Calculated properties

DFT-HSE06 run on SnGeCr2Te6, two-dimensional structure (remark: doubtful: it includes the strain energy of another functional's geometry) finished: energy of mixing from GeCrTe3 and SnCrTe3 as such sheets = 5.371 meV/atom